Relaxed structures from a DFT study of interstitial Ni at the perfect basal screw dislocation in GaN (P63mc)

They can include metastable forms and reference structures, such as a clean host or a free molecule. Learned potentials proposed many of the starting structures, and made any amorphous part.

The defect in the perfect supercell (Ga288N288Ni, charge +2, net moment 2 μB), relaxed in r2SCAN:
577
Lattice="16.5425 -15.5511 0 16.5425 15.5511 0 0 0 12.7345" pbc="T T T"
N 14.709 -11.011 0.002
N 20.218 -11.002 0
Ga 12.868 -10.369 0
N 12.872 -8.418 0
N 18.381 -8.411 0
N 23.889 -8.415 -0.001
Ga 9.2 -7.784 0
Ga 14.707 -7.773 0
Ga 20.218 -7.769 -0.001
N 9.196 -5.827 0.001
N 14.709 -5.823 0
N 20.218 -5.82 0
N 25.726 -5.826 -0.001
Ga 12.873 -5.186 0
Ga 18.381 -5.179 0
Ga 23.888 -5.184 -0.001
N 7.351 -3.236 0.001
N 12.87 -3.233 0.001
N 18.38 -3.228 0
N 23.888 -3.232 0
Ga 9.206 -2.599 0
Ga 14.709 -2.591 0
Ga 20.217 -2.589 0
N 3.657 -0.673 0.032
N 31.251 -0.651 0
N 14.705 -0.638 0
N 20.218 -0.636 0
N 25.732 -0.642 0
Ga 12.87 -0.002 -0.001
Ga 18.381 0.002 0
Ga 23.892 -0.002 0
Ga 29.395 -0.001 0
N 29.413 1.947 0.001
N 7.351 1.95 -0.001
N 12.864 1.951 -0.001
N 18.38 1.957 0.001
N 23.896 1.953 0
Ga 14.703 2.59 0
Ga 20.218 2.591 0
Ga 25.733 2.588 0
N 9.186 4.541 -0.001
N 14.7 4.546 0
N 25.737 4.541 0.001
N 20.218 4.551 0.001
Ga 12.859 5.175 -0.001
Ga 18.379 5.18 0
Ga 23.9 5.176 0.001
N 12.856 7.129 -0.001
N 18.38 7.146 0.001
N 23.901 7.133 0.003
Ga 9.184 7.773 -0.001
Ga 18.379 10.344 0.001
N 18.394 12.354 0.025
N 15.633 -13.614 1.592
Ga 17.454 -12.938 1.592
N 11.952 -11.011 1.592
N 17.463 -11.002 1.592
Ga 15.622 -10.359 1.592
Ga 21.139 -10.356 1.592
N 10.116 -8.418 1.592
N 15.626 -8.413 1.592
N 21.135 -8.412 1.592
Ga 11.954 -7.779 1.592
Ga 17.462 -7.769 1.592
Ga 22.973 -7.772 1.592
N 6.432 -5.815 1.592
N 11.953 -5.826 1.592
N 17.463 -5.82 1.592
N 22.972 -5.823 1.592
Ga 10.12 -5.191 1.592
Ga 15.627 -5.181 1.592
Ga 21.135 -5.18 1.592
Ga 26.639 -5.189 1.592
N 4.571 -3.2 1.592
N 10.113 -3.236 1.592
N 15.625 -3.229 1.592
N 21.135 -3.229 1.592
N 26.64 -3.236 1.592
Ga 6.459 -2.583 1.592
Ga 11.956 -2.595 1.592
Ga 17.463 -2.589 1.592
Ga 22.971 -2.591 1.592
Ga 28.468 -2.599 1.592
Ni 2.752 -1.709 1.591
N 0.954 -0.673 1.592
N 6.458 -0.637 1.592
N 11.949 -0.642 1.592
N 17.462 -0.636 1.592
N 22.975 -0.638 1.592
N 28.49 -0.646 1.592
Ga 10.118 -0.002 1.592
Ga 15.625 0 1.592
Ga 21.136 0.001 1.592
Ga 26.645 -0.004 1.592
Ga 32.136 -0.001 1.592
Ga 4.683 0.067 1.592
N 10.106 1.948 1.592
N 26.655 1.949 1.592
N 4.599 1.975 1.592
N 15.622 1.956 1.592
N 21.138 1.956 1.592
Ga 6.453 2.612 1.592
Ga 11.948 2.588 1.592
Ga 17.46 2.592 1.592
Ga 22.976 2.589 1.592
Ga 28.488 2.59 1.592
N 11.941 4.54 1.592
N 22.976 4.545 1.592
N 6.432 4.551 1.592
N 17.459 4.551 1.592
Ga 10.105 5.181 1.592
Ga 15.619 5.178 1.592
Ga 21.14 5.18 1.592
Ga 26.656 5.179 1.592
N 10.101 7.133 1.592
N 15.617 7.141 1.592
N 21.139 7.145 1.592
Ga 11.938 7.766 1.592
Ga 17.454 7.765 1.592
Ga 22.983 7.767 1.592
N 11.938 9.722 1.592
N 17.447 9.745 1.592
Ga 15.571 10.301 1.592
Ga 21.142 10.342 1.592
N 15.496 12.265 1.592
Ga 17.247 12.832 1.592
N 18.378 -13.576 3.188
Ga 14.701 -12.957 3.186
N 14.709 -11.011 3.182
N 20.218 -11.002 3.184
Ga 12.868 -10.369 3.183
Ga 18.379 -10.355 3.185
N 12.872 -8.418 3.183
N 18.381 -8.411 3.184
N 23.889 -8.415 3.185
Ga 9.2 -7.784 3.183
Ga 14.707 -7.773 3.184
Ga 20.218 -7.769 3.184
N 9.196 -5.827 3.183
N 14.709 -5.823 3.183
N 20.218 -5.82 3.184
N 25.726 -5.826 3.184
Ga 7.365 -5.196 3.186
Ga 12.873 -5.186 3.183
Ga 18.381 -5.179 3.184
Ga 23.888 -5.184 3.184
N 7.351 -3.236 3.183
N 12.87 -3.233 3.183
N 18.38 -3.228 3.183
N 23.888 -3.232 3.184
N 29.378 -3.242 3.191
Ga 9.206 -2.599 3.183
Ga 14.709 -2.591 3.183
Ga 20.217 -2.589 3.183
Ga 25.722 -2.595 3.185
N 3.657 -0.673 3.152
N 31.251 -0.651 3.184
N 9.196 -0.646 3.185
N 14.705 -0.638 3.183
N 20.218 -0.636 3.183
N 25.732 -0.642 3.184
Ga 7.377 0.005 3.193
Ga 12.87 -0.002 3.184
Ga 18.381 0.002 3.183
Ga 23.892 -0.002 3.184
Ga 29.395 -0.002 3.184
N 29.413 1.947 3.183
N 7.351 1.95 3.184
N 12.864 1.951 3.184
N 18.38 1.957 3.183
N 23.896 1.953 3.183
Ga 3.679 2.613 3.189
Ga 9.196 2.593 3.185
Ga 14.703 2.59 3.184
Ga 20.218 2.591 3.183
Ga 25.733 2.588 3.183
N 9.186 4.541 3.184
N 14.7 4.546 3.184
N 25.737 4.541 3.183
N 20.218 4.551 3.183
Ga 7.352 5.189 3.186
Ga 12.859 5.175 3.184
Ga 18.379 5.18 3.184
Ga 23.9 5.176 3.182
N 12.856 7.129 3.185
N 18.38 7.146 3.182
N 23.901 7.133 3.18
Ga 9.184 7.773 3.185
Ga 14.69 7.755 3.191
Ga 20.221 7.763 3.186
N 14.686 9.712 3.196
N 20.223 9.744 3.191
Ga 18.379 10.344 3.183
Ga 12.843 10.353 3.189
N 18.394 12.354 3.158
Ga 14.646 12.951 3.214
Ga 1.793 0.068 3.257
Ga 3.783 -2.719 3.358
N 15.624 -13.601 4.776
Ga 17.45 -12.937 4.791
N 11.953 -11.011 4.775
N 17.462 -11 4.777
Ga 15.621 -10.361 4.776
Ga 21.138 -10.359 4.778
N 10.116 -8.42 4.774
N 15.626 -8.414 4.775
N 21.135 -8.413 4.776
Ga 11.954 -7.78 4.775
Ga 17.462 -7.77 4.776
Ga 22.973 -7.772 4.777
N 6.454 -5.841 4.779
N 11.954 -5.827 4.775
N 17.463 -5.821 4.775
N 22.972 -5.823 4.776
Ga 10.121 -5.192 4.776
Ga 15.627 -5.182 4.775
Ga 21.135 -5.18 4.776
Ga 26.639 -5.189 4.778
N 10.115 -3.237 4.774
N 15.626 -3.23 4.774
N 21.134 -3.229 4.775
N 26.639 -3.236 4.779
Ga 6.492 -2.601 4.8
Ga 11.957 -2.596 4.775
Ga 17.463 -2.589 4.775
Ga 22.971 -2.592 4.776
Ga 28.466 -2.597 4.785
N 6.43 -0.652 4.771
N 0.905 -0.637 4.795
N 11.95 -0.643 4.776
N 17.462 -0.636 4.775
N 22.975 -0.639 4.775
N 28.489 -0.645 4.776
Ga 4.61 -0.001 4.795
Ga 10.119 -0.003 4.778
Ga 15.625 0 4.775
Ga 21.136 0 4.775
Ga 26.646 -0.003 4.776
Ga 32.143 0.005 4.788
N 4.59 1.937 4.769
N 10.107 1.948 4.776
N 26.655 1.949 4.774
N 15.622 1.954 4.775
N 21.138 1.956 4.774
Ga 6.437 2.594 4.776
Ga 11.948 2.588 4.776
Ga 17.461 2.59 4.775
Ga 22.976 2.588 4.775
Ga 28.489 2.589 4.776
N 6.428 4.539 4.775
N 11.942 4.54 4.777
N 17.46 4.547 4.774
N 22.978 4.545 4.775
Ga 10.105 5.18 4.777
Ga 15.62 5.176 4.777
Ga 21.14 5.176 4.775
Ga 26.656 5.177 4.775
N 10.101 7.132 4.776
N 15.622 7.135 4.778
N 21.142 7.139 4.775
Ga 11.937 7.767 4.778
Ga 17.457 7.767 4.777
Ga 22.991 7.752 4.777
N 11.936 9.721 4.78
N 17.461 9.737 4.771
Ga 21.165 10.298 4.81
Ga 15.612 10.355 4.778
N 15.624 12.316 4.77
Ga 17.448 12.967 4.789
N 4.661 -3.288 4.874
N 18.38 -13.601 6.368
Ga 14.698 -12.957 6.37
N 14.708 -11.009 6.367
N 20.218 -11.011 6.366
Ga 12.868 -10.369 6.367
Ga 18.382 -10.359 6.37
N 12.872 -8.418 6.367
N 18.381 -8.413 6.367
N 23.889 -8.419 6.367
Ga 9.202 -7.787 6.368
Ga 14.708 -7.774 6.367
Ga 20.218 -7.77 6.368
N 9.204 -5.832 6.369
N 14.71 -5.824 6.367
N 20.217 -5.821 6.367
N 25.725 -5.827 6.369
Ga 7.374 -5.202 6.374
Ga 12.875 -5.187 6.366
Ga 18.381 -5.18 6.367
Ga 23.888 -5.184 6.368
N 7.38 -3.245 6.38
N 12.872 -3.234 6.365
N 18.38 -3.228 6.367
N 23.888 -3.232 6.368
N 29.405 -3.238 6.367
Ga 3.676 -2.601 6.407
Ga 9.217 -2.598 6.373
Ga 14.711 -2.592 6.366
Ga 20.216 -2.59 6.367
Ga 25.722 -2.595 6.37
N 3.672 -0.651 6.363
N 9.191 -0.645 6.367
N 14.706 -0.639 6.367
N 20.218 -0.636 6.367
N 25.731 -0.642 6.367
N 31.241 -0.647 6.37
Ga 1.834 0.006 6.384
Ga 7.361 -0.002 6.372
Ga 12.871 -0.002 6.368
Ga 18.38 0 6.367
Ga 23.892 -0.002 6.367
Ga 29.398 -0.003 6.37
N 7.347 1.945 6.366
N 29.41 1.947 6.367
N 12.864 1.95 6.368
N 18.38 1.955 6.367
N 23.896 1.951 6.366
Ga 3.674 2.595 6.369
Ga 9.191 2.59 6.367
Ga 14.703 2.588 6.367
Ga 20.218 2.588 6.367
Ga 25.734 2.586 6.367
N 9.184 4.539 6.367
N 14.701 4.543 6.367
N 20.218 4.546 6.366
N 25.739 4.539 6.367
Ga 7.35 5.183 6.368
Ga 12.862 5.178 6.368
Ga 18.378 5.175 6.367
Ga 23.901 5.172 6.368
N 12.861 7.132 6.367
N 18.377 7.135 6.367
N 23.904 7.127 6.369
Ga 9.183 7.772 6.368
Ga 14.697 7.767 6.369
Ga 20.217 7.75 6.374
N 14.7 9.725 6.367
N 20.214 9.709 6.378
Ga 12.856 10.358 6.368
Ga 18.38 10.353 6.37
N 18.385 12.315 6.361
Ga 14.693 12.951 6.372
N 15.625 -13.603 7.959
Ga 17.457 -12.952 7.959
N 11.953 -11.012 7.959
N 17.463 -11.007 7.959
Ga 15.624 -10.364 7.959
Ga 21.137 -10.365 7.959
N 10.118 -8.422 7.959
N 15.626 -8.415 7.959
N 21.134 -8.417 7.959
Ga 11.956 -7.781 7.959
Ga 17.462 -7.77 7.959
Ga 22.971 -7.775 7.959
N 6.44 -5.834 7.959
N 11.958 -5.828 7.959
N 17.463 -5.821 7.959
N 22.971 -5.825 7.959
Ga 10.126 -5.193 7.959
Ga 15.627 -5.182 7.959
Ga 21.134 -5.181 7.959
Ga 26.643 -5.189 7.959
N 4.61 -3.248 7.959
N 10.128 -3.239 7.959
N 15.625 -3.23 7.959
N 21.134 -3.229 7.959
N 26.647 -3.235 7.959
Ga 6.453 -2.604 7.959
Ga 11.964 -2.595 7.959
Ga 17.463 -2.59 7.959
Ga 22.969 -2.591 7.959
Ga 28.48 -2.599 7.959
N 6.432 -0.65 7.959
N 0.916 -0.649 7.959
N 11.949 -0.642 7.959
N 17.462 -0.637 7.959
N 22.974 -0.638 7.959
N 28.486 -0.646 7.959
Ga 4.604 0.001 7.959
Ga 10.116 -0.002 7.959
Ga 15.625 -0.001 7.959
Ga 21.136 0 7.959
Ga 26.645 -0.004 7.959
Ga 32.157 -0.001 7.959
N 4.593 1.945 7.959
N 10.105 1.948 7.959
N 26.653 1.948 7.959
N 15.622 1.953 7.959
N 21.137 1.955 7.959
Ga 6.434 2.593 7.959
Ga 11.947 2.588 7.959
Ga 17.46 2.588 7.959
Ga 22.977 2.585 7.959
Ga 28.488 2.589 7.959
N 6.429 4.539 7.959
N 11.942 4.541 7.959
N 17.459 4.545 7.959
N 22.98 4.539 7.959
Ga 10.105 5.18 7.959
Ga 15.62 5.177 7.959
Ga 21.142 5.169 7.959
Ga 26.657 5.176 7.959
N 10.103 7.131 7.959
N 15.62 7.135 7.959
N 21.143 7.125 7.959
Ga 11.94 7.768 7.959
Ga 17.455 7.765 7.959
Ga 22.984 7.758 7.959
N 11.942 9.723 7.959
N 17.458 9.726 7.959
Ga 21.148 10.343 7.959
Ga 15.615 10.356 7.959
N 15.623 12.313 7.959
Ga 17.452 12.95 7.959
Ga 14.698 -12.957 9.547
Ga 18.382 -10.359 9.548
Ga 9.202 -7.787 9.55
Ga 20.218 -7.77 9.55
N 9.204 -5.832 9.549
N 25.725 -5.827 9.549
Ga 7.374 -5.202 9.544
Ga 23.888 -5.184 9.55
N 7.38 -3.245 9.538
N 23.888 -3.232 9.55
Ga 3.676 -2.601 9.51
Ga 9.217 -2.599 9.545
Ga 25.722 -2.595 9.548
N 31.241 -0.647 9.547
Ga 1.834 0.006 9.534
Ga 7.361 -0.002 9.546
Ga 29.398 -0.003 9.548
Ga 3.674 2.595 9.549
Ga 23.901 5.172 9.55
N 23.904 7.127 9.549
Ga 9.183 7.772 9.55
Ga 14.697 7.767 9.549
Ga 20.217 7.75 9.544
N 20.214 9.709 9.54
Ga 12.856 10.358 9.55
Ga 18.38 10.353 9.547
Ga 14.693 12.951 9.546
N 18.38 -13.601 9.55
N 14.708 -11.009 9.551
N 20.218 -11.011 9.552
Ga 12.868 -10.369 9.551
N 12.872 -8.418 9.551
N 18.381 -8.413 9.55
N 23.889 -8.419 9.551
Ga 14.708 -7.774 9.551
N 14.71 -5.824 9.551
N 20.217 -5.821 9.551
Ga 12.875 -5.187 9.552
Ga 18.381 -5.18 9.551
N 12.872 -3.234 9.553
N 18.38 -3.228 9.551
N 29.405 -3.238 9.551
Ga 14.711 -2.592 9.552
Ga 20.216 -2.59 9.551
N 3.672 -0.651 9.555
N 9.191 -0.645 9.551
N 14.706 -0.639 9.551
N 20.218 -0.636 9.551
N 25.731 -0.642 9.551
Ga 12.871 -0.002 9.55
Ga 18.38 0 9.551
Ga 23.892 -0.002 9.551
N 7.347 1.945 9.552
N 29.41 1.947 9.551
N 12.864 1.95 9.55
N 18.38 1.955 9.551
N 23.896 1.951 9.552
Ga 9.191 2.59 9.55
Ga 14.703 2.588 9.55
Ga 20.218 2.588 9.551
Ga 25.734 2.586 9.551
N 9.184 4.539 9.551
N 14.701 4.543 9.55
N 20.218 4.546 9.552
N 25.739 4.539 9.551
Ga 7.35 5.183 9.55
Ga 12.862 5.178 9.55
Ga 18.378 5.175 9.551
N 12.861 7.132 9.55
N 18.377 7.135 9.551
N 14.7 9.725 9.55
N 18.385 12.315 9.556
N 4.661 -3.288 11.044
N 15.624 -13.601 11.142
Ga 17.45 -12.937 11.127
N 11.953 -11.011 11.143
N 17.462 -11 11.141
Ga 15.621 -10.361 11.142
Ga 21.138 -10.359 11.14
N 10.116 -8.42 11.144
N 15.626 -8.414 11.143
N 21.135 -8.413 11.142
Ga 11.954 -7.78 11.143
Ga 17.462 -7.77 11.142
Ga 22.973 -7.772 11.141
N 6.454 -5.841 11.139
N 11.954 -5.827 11.143
N 17.463 -5.821 11.143
N 22.972 -5.823 11.142
Ga 10.121 -5.192 11.142
Ga 15.627 -5.182 11.143
Ga 21.135 -5.18 11.142
Ga 26.639 -5.189 11.14
N 10.115 -3.237 11.144
N 15.626 -3.23 11.143
N 21.134 -3.229 11.143
N 26.639 -3.236 11.139
Ga 6.492 -2.601 11.118
Ga 11.957 -2.596 11.143
Ga 17.463 -2.589 11.143
Ga 22.971 -2.592 11.142
Ga 28.466 -2.597 11.133
N 6.43 -0.652 11.147
N 0.905 -0.637 11.123
N 11.95 -0.643 11.142
N 17.462 -0.636 11.143
N 22.975 -0.639 11.143
N 28.489 -0.645 11.142
Ga 4.61 -0.001 11.123
Ga 10.119 -0.003 11.14
Ga 15.625 0 11.143
Ga 21.136 0 11.143
Ga 26.646 -0.003 11.142
Ga 32.143 0.005 11.13
N 4.59 1.937 11.149
N 10.107 1.948 11.142
N 26.655 1.949 11.143
N 15.622 1.954 11.143
N 21.138 1.956 11.143
Ga 6.437 2.594 11.142
Ga 11.948 2.588 11.141
Ga 17.461 2.59 11.143
Ga 22.976 2.588 11.143
Ga 28.489 2.589 11.142
N 6.428 4.539 11.143
N 11.942 4.54 11.141
N 17.46 4.547 11.144
N 22.978 4.545 11.143
Ga 10.105 5.18 11.141
Ga 15.62 5.176 11.141
Ga 21.14 5.176 11.143
Ga 26.656 5.177 11.143
N 10.101 7.132 11.142
N 15.622 7.135 11.14
N 21.142 7.139 11.143
Ga 11.937 7.767 11.14
Ga 17.457 7.767 11.141
Ga 22.991 7.752 11.14
N 11.936 9.721 11.138
N 17.461 9.737 11.147
Ga 21.165 10.298 11.108
Ga 15.612 10.355 11.14
N 15.624 12.316 11.148
Ga 17.448 12.967 11.129
Ga 3.783 -2.719 12.559
N 18.378 -13.576 12.73
Ga 14.701 -12.957 12.732
Ga 18.379 -10.355 12.733
Ga 7.365 -5.196 12.732
N 29.378 -3.242 12.726
Ga 25.722 -2.595 12.733
N 9.196 -0.646 12.732
Ga 7.377 0.005 12.725
Ga 1.793 0.068 12.661
Ga 3.679 2.613 12.729
Ga 9.196 2.593 12.733
Ga 7.352 5.189 12.731
Ga 14.69 7.755 12.727
Ga 20.221 7.763 12.732
N 14.686 9.712 12.722
N 20.223 9.744 12.727
Ga 12.843 10.353 12.729
Ga 14.646 12.951 12.703
